Simulation summary

[DFT-r2SCAN] Co2ZnAl (P4/mmm): worst-axis ρ0λ = 11.8 ×10⁻¹⁶ Ω m²
[r2SCAN+rVV10] Sc4SbTe4 (C2/m, #12): worst-axis ρ0λ = 45.7 ×10⁻¹⁶ Ω m²
[DFT-r2SCAN] Ca2Cu5Ga5 (Pmmm, #47): worst-axis ρ0λ = 17.2 ×10⁻¹⁶ Ω m²
[DFT-r2SCAN] ScCrRh4Ga2 (P4/mmm): worst-axis ρ0λ = 41.8 ×10⁻¹⁶ Ω m²
[DFT-r2SCAN] ScCo6Si6 (P6/mmm, #191): worst-axis ρ0λ = 52.8 ×10⁻¹⁶ Ω m²
[DFT-r2SCAN] CaNi6Ga6 (Immm, #71): worst-axis ρ0λ = 26.5 ×10⁻¹⁶ Ω m²
[DFT-r2SCAN] MgNi2IrC (P4/mmm, #123): worst-axis ρ0λ = 22.7 ×10⁻¹⁶ Ω m²
[DFT-r2SCAN] Co2RhSe6 (C2/m, #12): worst-axis ρ0λ = 145 ×10⁻¹⁶ Ω m²